Simulation summary

formula; case; functional; remark; result
non-crystalline In–Ga–Zn oxide with [In]:[Ga]:[Zn] = 3:2:1; "O atom (bonded to 1 In and 2 Ga; to 2 In and 2 Ga without the defect; 2.85 Å from the defect) at an O vacancy (charge +2; the missing O was bonded to 1 In, 1 Ga and 2 Zn; nearest metals Ga at 2.3 Å, Zn at 2.3 Å, Zn at 2.5 Å, In at 2.6 Å and Zn at 3.1 Å)"; LAK on r2SCAN geometries; "such values missed their lab check; a learned potential made the glass; the sign means little, as η is near 1"; quadrupole coupling C_Q of ¹⁷O 4.20 MHz
reaction Ti(N(CH3)2)2Cl2* → Ti(CH3NCH2)(N(CH3)2)Cl2* + H* on Al-terminated Al3Ti(110) precovered with 17.1 H per nm²; cell cross-section 1.4 nm^2; harmonic transition-state theory on optB88-vdW//rev-vdW-DF2; "the same calculation in rev-vdW-DF2 missed its lab check on clean surfaces' barriers; the barrier may be far too high, as the path may not begin at the reactant's lowest pose; the layer rearranges into a higher form than its reference, and a lower one may exist; the search may have missed a lower arrangement of the layer; the barrier may be too low, as DFT didn't follow the whole path; may be too fast, as any rise to the separated fragments isn't counted"; log10 of the reaction probability per collision from the gas (300 °C, if the layer doesn't block it) -5.1